| formula | space group | system | method | remark | result |
|---|---|---|---|---|---|
| ordered Hf0.5Ti0.5SeTe0.5S0.5 | P3m1 | superlattice with 1/1 periodicity | PBE+D3(BJ) | doubtful | DOS within ~0.4 eV of E_F 0.261 states/eV per atom |
| NbCr2RuC2 | P4mm | - | PBEsol | - | DOS within ~0.4 eV of E_F 0.729 states/eV per atom; spin polarisation near the Fermi level -11.55 %; maximum local spin moment 0.490 μB |